{"formula": "BaZn12", "sg": "I4/mmm, No. 139", "xc": "DFT (r2SCAN)", "second-order elastic constant C11 [GPa]": 140, "second-order elastic constant C12 [GPa]": 14.7, "second-order elastic constant C13 [GPa]": 48.3, "second-order elastic constant C33 [GPa]": 101, "second-order elastic constant C44 [GPa]": 32.3, "second-order elastic constant C66 [GPa]": 42.3}